Simulation summary

1. ordered Hf0.5Ti0.5Si (space group Pmn21), (100) face, 7.4 Å thick: MACE-MPA-0 (machine-learned potential) E_surf 1.9 J m-2
2. KInTe2 (space group I4/mcm), (101) surface, 8.3 Å film: PBE calculated lowest direct band-gap energy E_dir 1.457 eV
3. TiAl2, slab cut parallel to the (001) plane, thickness ≈ 12 Å, Ga substituted for the outermost Al: PBE electronic DOS in a window of about ±0.2 eV centered on the Fermi energy 0.483 states/eV per atom
4. ordered Hf0.5Ti0.5NbC2 (space group C2/m), (010) face, 4.7 Å thick: SevenNet-l3i5 (machine-learned potential) E_surf 3.1 J m-2